Simulation summary

Calculations on Ga2AlAs3 (I-4m2) with PET-OMAD-S (machine-learned potential) yield a bulk modulus of 65 GPa.

With WC, we obtain for delta-niobium dihydride a bulk modulus of 194 GPa.

With PET-OMat-S+D3(BJ) (machine-learned potential), we obtain for Zr₃Si₃N₈ (#44) a bulk modulus of 156 GPa.

With PET-OMat-S (machine-learned potential), we obtain for InAlN2 (P-4m2) a bulk modulus of 152 GPa.

With PET-OMAD-S (machine-learned potential), we obtain for CrReO₆ (#99) a bulk modulus of 116 GPa.

Calculations on ScY2AlO6 (P-6m2) with MACE-MPA-0+D3(BJ) (machine-learned potential) yield a bulk modulus of 157 GPa.

With PET-OMAD-S (machine-learned potential), we obtain for CdZn4S5 (R3m) a bulk modulus of 71 GPa.

With MACE-MPA-0 (machine-learned potential), we obtain for Ag₂PbAsI (#156) a bulk modulus of 29 GPa.

Calculations on Ru2CoSn (Fm-3m) with DFT (r2SCAN) (remark: doubtful) yield a bulk modulus of 210 GPa.

Calculations on ordered Cd₀.₅Hg₀.₅Se (#160) with PET-MAD-S 1.6 (machine-learned potential) yield a bulk modulus of 47 GPa.

With DFT-PBE, we obtain for ordered ZrCoP₀.₅Sb₀.₅ (#160) a bulk modulus of 148 GPa.

Calculations on ordered Ga₀.₅Al₀.₅As₀.₅Sb₀.₅ (#160) with DFT-PBE yield a bulk modulus of 52 GPa.

With PET-OMat-S (machine-learned potential), we obtain for LiMgSb (#129) a bulk modulus of 41 GPa.

Calculations on ZrSnTe (#129) with MACE-MPA-0 (machine-learned potential) yield a bulk modulus of 87 GPa.

With SevenNet-0 (machine-learned potential), we obtain for Ni₅Au₃ (#139) a bulk modulus of 188 GPa.

With DFT (r2SCAN), we obtain for ordered Sn₀.₅Ge₀.₅ (#194) a bulk modulus of 57 GPa.

Calculations on FeCoSi4 (Fd-3m) with MACE-MPA-0 (machine-learned potential) yield a bulk modulus of 164 GPa.

Calculations on rock-salt AgBr (Fm-3m) (started as P21/m) with DFT-PBEsol yield a bulk modulus of 53 GPa. In the lab, it shows a bulk modulus of 40.6 GPa.

With MACE-MPA-0 (machine-learned potential), we obtain for rock salt aluminum arsenide (#225) a bulk modulus of 82 GPa. Experiment gives AlAs (zincblende, F-43m) a bulk modulus of 74 GPa.

With PET-OMat-S (machine-learned potential), we obtain for Ti3NiSi8 (Pm-3m) a bulk modulus of 103 GPa.

With DFT-PBE, we obtain for Ta (Im-3m) a bulk modulus of 196 GPa. Experiment gives it a bulk modulus of 192 GPa (bcc).

With PET-MAD-S 1.6+D3(BJ) (machine-learned potential), we obtain for InAl₂F₉ (#123) a bulk modulus of 118 GPa.

With DFT-PBEsol, we obtain for In₂GaSb₂P (#44) a bulk modulus of 52 GPa.

Calculations on ordered InGa₀.₅Al₀.₅O₃ (#187) with PBE+D3(BJ)-ATM yield a bulk modulus of 182 GPa.

Calculations on Sc₅TiN₆ (#164) with PET-OMat-S (machine-learned potential) yield a bulk modulus of 202 GPa.

Calculations on ordered In₀.₅Ga₀.₅Se (#160) with MACE-MPA-0+D3(BJ) (machine-learned potential) yield a bulk modulus of 29 GPa.

Calculations on Ni2Cu3Al3 (P-6m2) with EAM (force field) yield a bulk modulus of 104 GPa.

Calculations on InBP₂ (#115) with DFT (LDA) yield a bulk modulus of 105 GPa.

Calculations on MgAl₂HfO₆ (#164) with MACE-MPA-0 (machine-learned potential) yield a bulk modulus of 171 GPa.

With PET-MAD-S 1.6 (machine-learned potential), we obtain for ZrMoN2 (P-6m2) a bulk modulus of 225 GPa.

Calculations on ZrSSe (#8) with rVV10 yield a bulk modulus of 36 GPa.

With DFT-PBEsol, we obtain for Ca₃AsF₃ (#221) a bulk modulus of 47 GPa.